Simulation summary

DFT (PBEsol) run on PPt6Y2 (0001) surface [No. 166], 5.7 Å slab (remark: doubtful) finished: density of states within about 0.2 eV of the Fermi level = 0.330 states/eV per atom
DFT (PBEsol) run on HgTb (110) surface [No. 221], 5.2 Å slab (remark: doubtful) finished: density of states within about 0.2 eV of the Fermi level = 4.470 states/eV per atom
MS1 run on CuGe2La2Ni (11-20) surface [No. 187], 8.3 Å slab finished: density of states within about 0.2 eV of the Fermi level = 0.858 states/eV per atom
HISS run on CMo2N2Ta (11-20) surface [No. 187], 7.2 Å slab finished: density of states within about 0.2 eV of the Fermi level = 0.358 states/eV per atom